Compound; Symmetry; observed; Theory; Remark; Result
BaAlZn2; Fm-3m; -; HSE06; doubtful; mean density of states in a window of roughly ±0.2 eV centred on E_F 0.292 states/eV per atom
AlB2-type YB2; -; a = 3.298 Å (AlB2 type), density = 5.07 g/cm³ (AlB2 type, X-ray density); r2SCAN; -; "lattice constant a 3.301 Å; c lattice constant 3.863 Å; density 5.036 g/cm3; average nearest-neighbor distance 2.175 Å; mean separation ⟨d⟩ between yttrium and its 12 closest neighbors 2.713 Å"
InGa5PAs5; P3m1; -; r2SCAN; -; atomic volume 23 A^3/atom
MgHfCoGa; F-43m; -; PBEsol+SOC; -; mean density of states in a window of roughly ±0.2 eV centred on E_F 0.620 states/eV per atom
MnFeIn2; P4/mmm; -; PBEsol; -; calculated band gap 0.0 eV
Al5N2P2As; R3m; -; r2SCAN; -; minimum optical phonon frequency ω_min at the Γ point (imaginary modes negative) 61.71 cm-1
Mg6AgGa2; P-62m; -; PBEsol; -; mean density of states in a window of roughly ±0.2 eV centred on E_F 0.361 states/eV per atom
YNiMnZn; R3m; -; vdW-DF-C09; -; formation energy from the elements -0.1 eV atom⁻¹